Computed values

α-cristobalite SiO2(101) with 4.9 single silanols per nm², band of the Si-O stretch of O bonded to Hf and Si (one mode per cell) at the reacting site after the step O-H* + HfCp(NMe2)3 → O-Hf(NMe2)3* + CpH, 1.6 nm² cell by DFT-PBEsol (remark: such values missed their lab check in r2SCAN+rVV10; the product may have lower forms) -> harmonic wavenumber 1044 cm-1